{"compound": "Sr12GdBi10Cu12ScS36", "space_group": "Pm", "method": "r2SCAN meta-GGA", "Young's modulus (Y) [GPa]": 71}
{"compound": "Ga2BAs3", "space_group": "P42/mnm", "method": "r2SCAN meta-GGA", "E_form [eV per atom]": -0.17}